Computed values

According to GW (G₀W₀@r2SCAN), the F_O defect (site 4 of 7) in Na₂ZrGe₂O₇ [P1̄] (1-in-14 replacement) has a calculated gap between filled and empty levels of 2.826 eV.

At the optPBE-vdW level, the (0001) surface of ErH3O3 [P63/m] (7.0 Å film) (remark: not the ground state) shows a magnetic moment of 0.4 μB per atom.

According to DFT-HSE06, the Va_Zn⁰ defect (site 3 of 4) in Sr₃Zn₁₁ [C2/m] (28-atom supercell, Sr-rich conditions) (remark: doubtful: it includes the strain energy of another functional's geometry) has a formation energy of 0.4 eV.

At the DFT-PBEsol level, Pd₅BiAs [P4/mmm] shows a density of states within about 0.4 eV of the Fermi level of 0.529 states/eV per atom.

According to DFT-r2SCAN, a (010) slab of Ta₃Al [Cmcm] (14.2 Å thin film) has a work function of 4.5 eV.

According to DFT (LDA), the Hᵢ⁰ defect in Y₂AgGa₉ [P4/mmm] (24 atoms per supercell, pure elements as reference) (remark: doubtful: it includes the strain energy of another functional's geometry) has a formation energy of 0.0 eV.

According to DFT-HSE06, the Pd_Cu defect in wurtzite-stannite MgCu₂SiS₄ (1-in-8 replacement) has a lattice constant a of 7.534 Å, a lattice constant b of 6.531 Å, a lattice constant c of 6.225 Å, a mean distance from the doped site to its 4 nearest neighbours of 2.463 Å and a change in volume per atom of 0.899 %.

At the HLE16 level, Ga₅P₂Sb₃ [Imm2] shows a hole mass (harmonic mean over directions) of 0.087 m_e.

At the DFT-PBEsol level, Ag₂HgGeS₂Te₂ [C2] (remark: doubtful: the gap is so narrow that the bands may be crossed or inverted) shows a calculated band gap of 0.1 eV.

At the r2SCAN+SOC level, a (101̄0) slab of ZrAuIn [P6̄2m] (12.4 Å thin film) shows a work function of 4.0 eV.

According to DFT (LDA), a (010) slab of Au₃Sn₂ [Fdd2] (7.0 Å thin film) (remark: doubtful) has a density of states within about 0.2 eV of the Fermi level of 0.444 states/eV per atom.

According to r2SCAN+rVV10, a (101̄0) slab of Hf₃PdNi₂Al₃ [P6̄2m] (12.0 Å thin film) has a density of states within about 0.2 eV of the Fermi level of 0.518 states/eV per atom.

According to MACE-MPA-0 (machine-learned potential), Sc₄Ni₆SnGe₃ [Pm] has a bulk modulus of 123 GPa.

According to LAK, the P_Se defect (site 3 of 3) in ZrMoSe₃Te [P3m1] (1-in-12 replacement) (remark: doubtful: it includes the strain energy of another functional's geometry) has a substitution energy of 1.4 eV.

According to PET-OMat-S+D3(BJ) (machine-learned potential), a 2D slab of LaH₂Cl [R3̄m] (3-layer) has a cleavage energy of 0.3 J/m².

According to DFT-PBEsol, Mn substituting for Ru (14-fold site) in Ru2PtNiAl4 [P4mm] (1 in 8) (remark: doubtful) has a density of states within about 0.4 eV of the Fermi level of 0.410 states/eV per atom and a net spin moment of the cell of 3.061 μB.